1. Li/In co-doped zinc-blende ZnO (4.17% Li and 4.17% In, as fractions of cation sites), stress-free, one quasi-random Zn44Li2In2O48 cell: r2SCAN+rVV10 (remark: not checked against measurements) energy referenced to the wurtzite polymorph 27.8 meV per formula unit
2. planar-constrained hexagonal h-Al$_{0.83}$Sc$_{0.17}$N with 4.17% of the cations replaced by Y, stress-free, one quasi-random Al38Sc8Y2N48 cell: DFT-r2SCAN (remark: not checked against measurements) energy referenced to the wurtzite polymorph 170.6 meV per formula unit
3. planar-constrained hexagonal h-Al$_{0.83}$Sc$_{0.17}$N with 12.5% of the cations replaced by La, stress-free, one quasi-random Al34Sc8La6N48 cell: DFT (LDA) (remark: not checked against measurements) energy referenced to the wurtzite polymorph 147.5 meV per formula unit
4. GaN with dual cation substitution by Mg (8.33%) and Nb (4.17%) in the layered-hexagonal (h-BN-type) phase, layers held planar, stress-free, one quasi-random Ga42Mg4Nb2N48 cell: HSE06 on r2SCAN+rVV10 geometries (remark: not checked against measurements) energy referenced to the wurtzite polymorph 391.5 meV per formula unit
5. zinc blende ZnO doped with 8.33% Sr on the cation sites, stress-free, one quasi-random Zn44Sr4O48 cell: DFT (LDA) (remark: not checked against measurements) energy referenced to the wurtzite polymorph 17.0 meV per formula unit
6. planar-constrained hexagonal h-Al$_{0.67}$Sc$_{0.33}$N with 12.5% of the cations replaced by B, stress-free, one quasi-random Al26Sc16B6N48 cell: r2SCAN+rVV10 (remark: not checked against measurements) energy referenced to the wurtzite polymorph 210.2 meV per formula unit
7. planar-constrained hexagonal h-GaN with 4.17% of the cations replaced by B, stress-free, one quasi-random Ga46B2N48 cell: DFT-r2SCAN (remark: not checked against measurements) energy referenced to the wurtzite polymorph 472.0 meV per formula unit
8. zinc blende Al0.67Sc0.33N with Ga on 50% of the cation sites, stress-free, one quasi-random Ga24Sc16Al8N48 cell: HSE06 on r2SCAN+rVV10 geometries (remark: not checked against measurements) energy referenced to the wurtzite polymorph 72.8 meV per formula unit
9. zinc blende Al0.75Sc0.25N with Ca on 6.25% of the cation sites and compensating vacancies on 2.08% of the N sites, stress-free, one quasi-random Al33Sc12Ca3N47 cell: DFT-PBEsol (remark: not checked against measurements) energy referenced to the wurtzite polymorph 123.9 meV per formula unit
10. AlN with dual cation substitution by Ca (4.17%) and V (2.08%) in the layered-hexagonal (h-BN-type) phase, layers held planar, stress-free, one quasi-random Al45Ca2VN48 cell: DFT-r2SCAN (remark: not checked against measurements) energy referenced to the wurtzite polymorph 210.9 meV per formula unit
11. rs-GaN with 8.33 cation% Zn and 8.33 cation% Si, stress-free, one quasi-random Ga40Zn4Si4N48 cell: r2SCAN+rVV10 (remark: this method missed its lab check) energy referenced to the wurtzite polymorph 842.2 meV per formula unit
12. planar-constrained hexagonal h-AlN with 45.8% of the cations replaced by Sc, stress-free, one quasi-random Al26Sc22N48 cell: DFT-PBEsol (remark: not checked against measurements) energy referenced to the wurtzite polymorph -4.6 meV per formula unit
13. rocksalt (RS) GaN supercell with 6.25 substitutional Mg atoms per 100 cation sites and 2.08 compensating vacancies per 100 N sites, stress-free, one quasi-random Ga45Mg3N47 cell: DFT-PBEsol (remark: the same calculation in r2SCAN+rVV10 missed its lab check) energy referenced to the wurtzite polymorph 706.8 meV per formula unit
14. planar-constrained hexagonal h-Ga$_{0.75}$Sc$_{0.25}$N with 8.33% of the cations replaced by Lu, stress-free, one quasi-random Ga32Sc12Lu4N48 cell: DFT-PBEsol (remark: not checked against measurements) energy referenced to the wurtzite polymorph 194.3 meV per formula unit
15. h-BN-like bulk AlN (layers kept flat) with 18.8% of the cations replaced by Ca and 6.25% of the N atoms removed for charge compensation, stress-free, one quasi-random Al39Ca9N45 cell: r2SCAN+rVV10 (remark: not checked against measurements) energy referenced to the wurtzite polymorph 177.8 meV per formula unit
16. rs-AlN with 16.7 cation% Ca and 16.7 cation% Ti, stress-free, one quasi-random Al32Ca8Ti8N48 cell: DFT (LDA) (remark: the same calculation in r2SCAN+rVV10 missed its lab check) energy referenced to the wurtzite polymorph 130.9 meV per formula unit
17. planar-constrained hexagonal h-ZnO with 16.7% of the cations replaced by Mg, stress-free, one quasi-random Zn40Mg8O48 cell: r2SCAN+rVV10 (remark: not checked against measurements) energy referenced to the wurtzite polymorph 76.1 meV per formula unit
18. planar-constrained hexagonal h-GaN with 33.3% of the cations replaced by In, stress-free, one quasi-random Ga32In16N48 cell: r2SCAN+rVV10 (remark: not checked against measurements) energy referenced to the wurtzite polymorph 419.7 meV per formula unit
19. rock salt-type AlN:Gd (8.33% of cations), stress-free, one quasi-random Al44Gd4N48 cell: DFT-PBEsol (remark: the same calculation in r2SCAN+rVV10 missed its lab check) energy referenced to the wurtzite polymorph 275.5 meV per formula unit
20. zinc blende Al0.75Sc0.25N with In on 2.08% of the cation sites, stress-free, one quasi-random Al35Sc12InN48 cell: DFT-r2SCAN (remark: not checked against measurements) energy referenced to the wurtzite polymorph 98.3 meV per formula unit
21. AlN with dual cation substitution by Zn (12.5%) and Hf (12.5%) in the layered-hexagonal (h-BN-type) phase, layers held planar, stress-free, one quasi-random Al36Zn6Hf6N48 cell: DFT-PBEsol (remark: not checked against measurements) energy referenced to the wurtzite polymorph 134.0 meV per formula unit
22. rs-AlN with 4.17 cation% Ca and 4.17 cation% Ti, stress-free, one quasi-random Al44Ca2Ti2N48 cell: DFT-r2SCAN (remark: the same calculation in r2SCAN+rVV10 missed its lab check) energy referenced to the wurtzite polymorph 329.9 meV per formula unit
23. zinc blende AlN doped with 8.33% B on the cation sites, stress-free, one quasi-random Al44B4N48 cell: HSE06 on r2SCAN+rVV10 geometries (remark: not checked against measurements) energy referenced to the wurtzite polymorph 60.4 meV per formula unit
24. zinc blende AlN doped with 4.17% Yb on the cation sites, stress-free, one quasi-random Al46Yb2N48 cell: DFT (LDA) (remark: not checked against measurements) energy referenced to the wurtzite polymorph 51.6 meV per formula unit